Computed values

HSE06 ΔSCF on r²SCAN geometries predicts that N on Si's site next to Te on Si's site in diamond cubic Si (Fd-3m) (charge +1, atom: Te with 3 Si at 2.57 Å and 1 N at 3.11 Å, part of the defect) (remark: such values missed their lab check, which had only other elements; one k-point can split like atoms by about 0.3 eV) has a Te 3d BE shift referenced to the tellurium-on-silicon defect with charge +2 of -1.05 eV. r²SCAN ΔSCF gives a substitutional Te impurity at the O site in bixbyite In₂O₃ (Ia3̄) (charge +2, atom: Te with 1 O at 1.97 Å and 5 In at 2.60 to 3.33 Å, part of the defect) (remark: such values missed their lab check, which had only other elements) a Te 3d BE shift referenced to the tellurium-on-oxygen defect with charge 0 of 2.35 eV, an initial-state component of the Te 3d XPS chemical shift, referenced to tellurium substituting for oxygen in the 0 charge state of 2.15 eV and a final-state component of the Te 3d CLS (vs. Te_O with q = 0) of 0.20 eV.